Simulation summary

1. ZnHg₇Se₄Te₄ [P3m1, #156]: B1WC (remark: doubtful: it includes the strain energy of another functional's geometry) alloy formation enthalpy from the P3m1 parent compounds Zn₂SeTe and Hg₂SeTe 9.003 meV atom⁻¹